formula & system & theory & d_min(Cl_ads-Ir_surf) [Å] \\
\hline
atomic Cl adsorbed on Ir(111), with a quarter layer of O in fcc hollows (2×2) & coverage 0.98 per nm² & RPBE & 2.33 \\